First-principles data

r²SCAN on HSE06 geometries predicts that the complex formed by Sn on the In site and Mg on the In site in bixbyite In2O3 (charge +1, spin 1/2, on the In site with 6 O at a mean 2.18 Å and the In site with 6 O at a mean 2.19 Å, about C1 symmetry, nucleus: In with 5 O at 2.09 to 2.19 Å, 2.6 Å from the atom with the most spin) has a quadrupole coupling eQVzz/h of ¹¹⁵In of -116 MHz and a net spin on the atom (in its Voronoi cell) of -0.004 electrons.
r²SCAN on HSE06 geometries predicts that the complex formed by a vacant In site and N on the O site in InGaZnO4 [P2/m, #10] (Ga and Zn ordered in rows, charge +1, spin 1/2, on the In site with 6 O at a mean 2.19 Å and the O site with 1 Ga and 3 In at a mean 2.15 Å, about C1 symmetry, nucleus: In with 6 O at 2.11 to 2.46 Å, 2.85 Å from the atom with the most spin) has a quadrupole coupling eQVzz/h of ¹¹⁵In of -256 MHz and a net spin on the atom (in its Voronoi cell) of 0.006 electrons.